Calculated properties

DFT (r2SCAN) run on double perovskite InSr2SbO6 finished: mass density = 6.30 g/cc, energy relative to competing phases = -45 meV per atom, E_coh per atom = 4.98 eV/atom; vs lab value: InSr2SbO6 (cubic, Fm-3m): density = 6.34 g/cm³
LAK run on LiCaP [P63/mmc] finished: volume = 19 Å3/atom
DFT (r2SCAN) run on HgLi2O2 [No. 25] finished: E_form = -1.4 eV/atom
hybrid DFT (HSE06) run on Li5PCl2 [R-3m] finished: computed minimum direct energy gap = 1.49 eV